Formula, Space group, Case, Theory, Formation energy [eV per atom]
B1 O4 V1, I41/amd, no spin, r²SCAN, -2.34
Ba1 Li4 Sr1 Te4, P2/m, -, HSEsol, -1.49
Ti2CH, Fd-3m, -, r²SCAN, -0.76
Cs1 F6 Na1 Sn2, P63mc, -, r²SCAN, -2.60